First-principles data

LDA run on hexagonal CdS(11-20) slab, 4.2 Å thick film finished: surface formation energy = 0.5 J m⁻²
revPBE run on GaAl2P3(11-20) slab (No. 156), 7.7 Å thick film finished: conduction band minimum below the vacuum level = 4.1 eV
PET-OMat-S (machine-learned potential) run on InGaP2(11-20) slab (No. 156), 4.0 Å thick film finished: surface formation energy = 0.4 J m⁻²
PBEsol run on In2GaAl2P5 (Cm), neutral P-on-In antisite (site 2 of 2), 30-atom cell, from the pure elements finished: formation energy = 2.1 eV
PET-MAD-S 1.6 (machine-learned potential) run on WMo2Si6 (No. 21) finished: B0 = 187 GPa
PBEsol run on SnS2(110) slab (No. 122), 9.7 Å thick film finished: valence band maximum below the vacuum level = 6.5 eV; vs measured: SnS2 (P-3m1): ionisation energy = 6.44 eV (single crystal, 300 K, slight surface contamination, possible band bending, XPS)
PBE run on PbGe3SSeTe2 (No. 25) finished: formation enthalpy = -0.2 eV atom⁻¹
PBE run on Sc2InN3 (P-3m1), (10-10) surface, 11.2 Å film finished: conduction band minimum below the vacuum level = 3.4 eV
HSE06 run on rutile VO2(001) slab, 4.2 Å thick film (remark: doubtful: this k-mesh is coarse for a metal) finished: valence band maximum below the vacuum level = 6.5 eV
PBE run on NbCo3 (P63/mmc), W substituting for Nb, 1 in 6 finished: lattice constant a = 5.155 Å, c lattice constant = 4.135 Å, average of the 12 shortest interatomic distances from the doping site = 2.564 Å, relative change in volume per atom = -0.705 %
PBE run on CdTe(110) slab, 4.7 Å thick film finished: mean nearest-neighbor separation = 2.774 Å, slab thickness d between the centres of the outermost atoms = 2.828 Å, closest atom–atom distance = 2.774 Å
PET-OMat-S (machine-learned potential) run on PbSnCl4 (No. 31) finished: formation enthalpy = -1.3 eV atom⁻¹
PBE run on MgY2S4 (No. 141) finished: calculated largest gap near EF = 1.666 eV, calculated highest occupied to lowest unoccupied eigenvalue gap = 1.666 eV; vs measured: MgY2S4 (monoclinic): band gap = 2.38 eV
PBE run on CrMoCN(11-20) slab (No. 156), 7.0 Å thick film (remark: doubtful) finished: calculated bandgap energy = 0.0 eV
PBE+D3(BJ) run on Al3BP4(010) slab (No. 8), 5.6 Å thick film finished: conduction band minimum below the vacuum level = 4.7 eV
r2SCAN run on W2MoGe2Si4(100) slab (No. 42), 6.9 Å thick film finished: workfunction = 4.3 eV